Calculated properties

formula & space group & system & method & result \\
\hline
MgCdZn$_{2}$O$_{4}$ & Pm, monoclinic & +3.6% axial strain in the [010] direction & PET-OMAD-S (machine-learned potential) & energy relative to the unstrained cell 4.552 meV/atom; uniaxial stress, positive in tension 3.175 GPa \\
zincblende indium phosphide & - & under biaxial strain of +1% in the (001) plane & GFN1-xTB (tight binding) & energy relative to the unstrained cell 1.261 meV/atom; mean in-plane stress, positive in tension 0.759 GPa \\
spinel cadmium indium selenide & Fd$\bar{3}$m, cubic & uniaxial [111] strain of +2.4%, laterally clamped & DFT-PBE & energy relative to the unstrained cell 3.849 meV/atom; uniaxial stress, positive in tension 1.966 GPa \\
high tridymite (silica) & - & under biaxial strain of -1% in the (11$\bar{2}$0) plane & BKS (force field) & energy relative to the unstrained cell 2.541 meV/atom; mean in-plane stress, positive in tension -2.390 GPa \\